1. amorphous InGaZnO4 of low density (4.75 g/cm³), In atom (neighbours O at 2.06, 2.10, 2.13, 2.18 and 2.23 Å; H at 2.30 Å; nearest metal Ga at 2.90 Å; 2.3 Å from the defect) at interstitial H (charge 0; as H on metal; nearest metals In at 2.3 Å, In at 2.5 Å, In at 2.6 Å, Ga at 2.7 Å and In at 2.8 Å): DFT (r2SCAN) (remark: a learned potential made the glass; the structure isn't a minimum in HSE06; this method's Ga and In couplings were 30 to 70% too small in two measured radicals; the isotropic part lacks core polarization; this form is never the stable one in HSE06) ¹¹⁵In hyperfine tensor average (A_xx + A_yy + A_zz)/3 -220 MHz, ¹¹⁵In hyperfine coupling tensor principal component (smallest in magnitude) -207 MHz, ¹¹⁵In A-tensor principal value (middle by absolute value) -225 MHz, principal ¹¹⁵In hyperfine coupling constant of greatest magnitude -228 MHz